{"formula": "AlMe2Cl adsorbed on TiN(111), with a full layer of O in the places of the next N, and H on one O in three", "case": "coverage 1.08 per nm², intact", "xc": "rev-vdW-DF2", "remark": "an idealized termination", "length of the shortest adsorbate-to-surface Al-O bond [Å]": 1.89}
{"formula": "AlCl3 on an amorphous SiO2 surface with an Si-CH3 density of 4.1 nm⁻²", "case": "coverage 0.69 per nm², intact", "xc": "r2SCAN+rVV10", "remark": "one small patch, and a learned potential made the glass", "length of the shortest adsorbate-to-surface Al-O bond [Å]": 1.93, "largest Al-Cl bond length change upon adsorption [Å]": 0.053}